Computed values

rhombohedral LiBaPb3B3N6 in R-3m was studied in DFT (PBEsol), where its cell volume per atom equals 15.2 A^3/atom.